Simulation summary

The Cr_{i}–Zn_{Si} complex in diamond cubic Si (Fd-3m, cubic) (charge -1, spin 5/2, about C3v symmetry, nucleus: Si with 4 Si at 2.32 to 2.36 Å, 4.83 Å from the atom with the most spin, mean of 3 alike) was studied in HSE06 (remark: the isotropic part lacks core polarization), where its ²⁹Si isotropic hyperfine coupling constant equals -8.08 MHz and its ²⁹Si anisotropic hyperfine parameter b (with A∥ = a + 2b) equals -0.40 MHz.

A vanadium dopant on a Si site in 4H-SiC (4H polytype, charge -1, spin 1, on the quasi-cubic site of Si, about C3v symmetry, nucleus: Si with 4 C at 1.88 to 1.90 Å, 4.39 Å from the atom with the most spin, mean of 3 alike) was studied in DD-PBE0 on HSE06 geometries (remark: the isotropic part lacks core polarization), where its ²⁹Si isotropic hyperfine coupling constant equals -0.89 MHz and its ²⁹Si anisotropic hyperfine parameter b (with A∥ = a + 2b) equals -0.17 MHz.